Computed values

Within r²SCAN, GeMn$_2$NY in No. 63 is found to have a field gradient Vzz (Ge) of -4.53 ×10²¹ V/m², a field gradient's asymmetry (Ge) of 0.35, a quadrupole coupling size (Ge) of 21.5 MHz, a highest NQR line (Ge) of 3.54 MHz, a field gradient Vzz (N) of -1.98 ×10²¹ V/m² and a field gradient's asymmetry (N) of 0.29. Within r2SCAN+SOC, BiF$_7$Sn in No. 14 is found to have a r2SCAN gap with the coupling of 4.18 eV. Hf$_3$Pd$_3$Sb$_4$ in No. 220 was studied in r²SCAN, where its volume equals 20.6 Å³/atom. Cd2GeS4 in I-42m was studied in r2SCAN+rVV10, where its formation energy equals -0.63 eV/atom.